{"formula": "InGaAl4P6", "sg": "C222", "xc": "DFT-HSE06", "calculated E_gap [eV]": 2.29}